Calculated properties

| Compound | Symmetry | Theory | Result |
|---|---|---|---|
| manganese(II) hexacyanoruthenate(II) | P-31m, #162 | r²SCAN | nearest-neighbour bond length d(C–N) 1.17 Å; nearest-neighbour bond length d(Ru–C) 2.00 Å; nearest-neighbour bond length d(Mn–N) 2.24 Å |
| CaGe4O9 | C2, #5 | r²SCAN | nearest-neighbour bond length d(Ge–O) 1.74 Å; nearest-neighbour bond length d(Ca–O) 2.39 Å |
| HgTl2SiSe4 | I-42m, #121 | r2SCAN+rVV10 | nearest-neighbour bond length d(Si–Se) 2.30 Å; nearest-neighbour bond length d(Hg–Se) 2.70 Å; nearest-neighbour bond length d(Tl–Se) 3.29 Å |
| 6H-ZnSe | P63mc | r²SCAN | nearest-neighbour bond length d(Zn–Se) 2.45 Å |
| NiYSi | Pnma, #62 | r²SCAN | nearest-neighbour bond length d(Ni–Si) 2.40 Å; nearest-neighbour bond length d(Y–Ni) 2.86 Å |
| CoMgBaF6 | C2/c, #15 | r2SCAN+U | nearest-neighbour bond length d(Mg–F) 1.99 Å; nearest-neighbour bond length d(Co–F) 2.04 Å; nearest-neighbour bond length d(Ba–F) 2.61 Å |
| GaCd2AgSe2S2 | Cm, #8 | r2SCAN+rVV10 | nearest-neighbour bond length d(Ga–S) 2.24 Å; nearest-neighbour bond length d(Ga–Se) 2.42 Å; nearest-neighbour bond length d(Cd–S) 2.52 Å; nearest-neighbour bond length d(Cd–Se) 2.54 Å; nearest-neighbour bond length d(Ag–S) 2.55 Å |
| BiAs3S6 | P21/m, #11 | r2SCAN+rVV10 | nearest-neighbour bond length d(As–S) 2.24 Å; nearest-neighbour bond length d(Bi–S) 2.65 Å |
| FrFeCl3 | C2/c | r2SCAN+U+rVV10 | nearest-neighbour bond length d(Fe–Cl) 2.45 Å; nearest-neighbour bond length d(Fr–Cl) 3.64 Å |
| K2AlF5·H2O | Cmcm, #63 | r²SCAN | nearest-neighbour bond length d(O–H) 0.97 Å; nearest-neighbour bond length d(H–F) 1.75 Å; nearest-neighbour bond length d(Al–F) 1.78 Å; nearest-neighbour bond length d(K–F) 2.68 Å |
| Cs2NiP2S6 | P21/c | r2SCAN+rVV10 | nearest-neighbour bond length d(P–S) 2.01 Å; nearest-neighbour bond length d(Ni–S) 2.46 Å; nearest-neighbour bond length d(Cs–S) 3.56 Å |
| Sc4As3S | Cmmm | r²SCAN | nearest-neighbour bond length d(Sc–As) 2.70 Å; nearest-neighbour bond length d(Sc–S) 2.70 Å |
| orthorhombic cesium lead bromide | - | r2SCAN+rVV10 | nearest-neighbour bond length d(Pb–Br) 2.85 Å; nearest-neighbour bond length d(Cs–Br) 3.65 Å |
| Ga2ZnV | I-4m2, #119 | r²SCAN | nearest-neighbour bond length d(V–Ga) 2.60 Å; nearest-neighbour bond length d(Zn–Ga) 2.60 Å |
| SrCuScS3 | Cmcm | r²SCAN | nearest-neighbour bond length d(Cu–S) 2.29 Å; nearest-neighbour bond length d(Sc–S) 2.61 Å; nearest-neighbour bond length d(Sr–S) 2.96 Å |
| MoGaF6 | R-3, #148 | r2SCAN+U | nearest-neighbour bond length d(Ga–F) 1.89 Å; nearest-neighbour bond length d(Mo–F) 2.07 Å |